single Ru adatom on monolayer MoS2 under 3% of biaxial tension
functional: r2SCAN+rVV10
remark: this method missed its lab check on metal adatoms
energy of adsorption from the free atom (negative for stable adsorption): -3.023 eV

amorphous HfO2/amorphous SiO2 stack sandwiched between TiN(001) electrodes with 1.7 additional oxygen atoms/nm², Ti atom (bonded to 5 N at 1.91 to 2.21 Å; 2.0 Å from the defect's centre; in the electrode's outer plane against the amorphous HfO2) at an O vacancy (2.1 Å into the amorphous HfO2 from the electrode's outer plane) in a stack
functional: LAK ΔSCF on r2SCAN geometries
remark: atoms' shifts narrowly missed their lab check; one small model of the interface; includes a wider rearrangement of the stack; atoms move off their sites
defect-induced shift in the Ti 2p binding energy of the same atom: -0.03 eV